Q: What does ωB97X-D3(BJ) give for gaseous AsCl2(OtBu)⁺ (doublet, cation of: (tert-butoxy)dichloroarsine) (remark: the ion is at best metastable)?
A: The shortest As-Cl distance (center to ligand) is 2.078 Å, the longest As-Cl distance (center to ligand) is 2.099 Å, the As-O distance is 1.690 Å, the Cl-As-Cl angle is 108 degrees, the smallest Cl-As-O angle is 104 degrees and the largest Cl-As-O angle is 112 degrees.